{"compound": "pristine (111) facet of Ag", "system": "ordered monolayer of the carboxylic acid C19H38O2 (R-COOH → RCOO* + ½ H2, R = octadecyl), 4.63 molecules per nm², 1 per cell", "method": "rev-vdW-DF2", "remark": "not checked against measurements", "reaction energy per molecule (from the uncoated surface and the gas, negative if favourable) [eV]": -1.67, "reaction energy per area (from the uncoated surface and the gas, negative if favourable) [eV/nm²]": -7.7, "work function of the uncoated surface [eV]": 4.77}
{"compound": "pristine (111) facet of Cu", "system": "ordered monolayer of the carboxylic acid C9H18O2 (R-COOH → RCOO* + ½ H2, R = octyl), 5.21 molecules per nm², 2 per cell", "method": "BEEF-vdW on rev-vdW-DF2 geometries", "remark": "not checked against measurements", "reaction energy per molecule (from the uncoated surface and the gas, negative if favourable) [eV]": -0.83, "work function of the uncoated surface [eV]": 4.99}
{"compound": "pristine (0001) facet of Ru", "system": "ordered monolayer of the carboxylic acid C11H5F17O2 (R-COOH → RCOO* + ½ H2, R = 1H,1H,2H,2H-perfluorodecyl), 3.17 molecules per nm², 2 per cell", "method": "optB88-vdW on rev-vdW-DF2 geometries", "remark": "not checked against measurements", "reaction energy per molecule (from the uncoated surface and the gas, negative if favourable) [eV]": -2.52}
{"compound": "pristine (110) facet of W", "system": "ordered monolayer of the thiol C12H23F3S (R-SH → RS* + ½ H2, R = 12,12,12-trifluorododecyl), 4.72 molecules per nm², 1 per cell", "method": "BEEF-vdW on rev-vdW-DF2 geometries", "remark": "not checked against measurements", "reaction energy per molecule (from the uncoated surface and the gas, negative if favourable) [eV]": -2.85, "work function of the uncoated surface [eV]": 5.07}
{"compound": "adsorbate-free α-Al₂O₃(0001)", "system": "ordered monolayer of the carboxylic acid C11H5F17O2 (R-COOH → RCOO* + H*, R = 1H,1H,2H,2H-perfluorodecyl, H* on a surface anion), 2.56 molecules per nm², 1 per cell", "method": "optB88-vdW on rev-vdW-DF2 geometries", "remark": "not checked against measurements", "reaction energy per molecule (from the uncoated surface and the gas, negative if favourable) [eV]": -3.58}
{"compound": "pristine (110) facet of Mo", "system": "ordered monolayer of the thiol C6H5F9S (R-SH → RS* + ½ H2, R = 1H,1H,2H,2H-perfluorohexyl), 3.58 molecules per nm², 1 per cell", "method": "optB88-vdW on rev-vdW-DF2 geometries", "remark": "not checked against measurements", "reaction energy per molecule (from the uncoated surface and the gas, negative if favourable) [eV]": -3.02}
{"compound": "pristine (0001) facet of Co", "system": "ordered monolayer of the thiol C8H18S (R-SH → RS* + ½ H2, R = octyl), 5.44 molecules per nm², 2 per cell", "method": "rev-vdW-DF2", "remark": "not checked against measurements", "reaction energy per molecule (from the uncoated surface and the gas, negative if favourable) [eV]": -2.33, "reaction energy per area (from the uncoated surface and the gas, negative if favourable) [eV/nm²]": -12.7, "work function of the uncoated surface [eV]": 5.23}
{"compound": "(001) face of bare monoclinic HfO₂", "system": "ordered monolayer of the alcohol C4H10O (R-OH → RO* + H*, R = butyl, H* on a surface anion), 2.53 molecules per nm², 2 per cell", "method": "r2SCAN+rVV10 on rev-vdW-DF2 geometries", "remark": "not checked against measurements", "reaction energy per molecule (from the uncoated surface and the gas, negative if favourable) [eV]": -2.74}